First-principles data

When the (110) face of TaW$_5$ (C2/m, #12) (6.0 Å film) is calculated with r²SCAN, the surface energy per unit area is 4.03 J/m2.